crystal	space group	method	result
trigonal Hf<sub>2</sub>N<sub>2</sub>Se	P-3m1, #164	DFT (r2SCAN)	formation energy -1.88 eV/atom
cubic Ba<sub>2</sub>As<sub>7</sub>I	P2<sub>1</sub>3, #198	DFT (r2SCAN)	net magnetic moment 0.00 μB/atom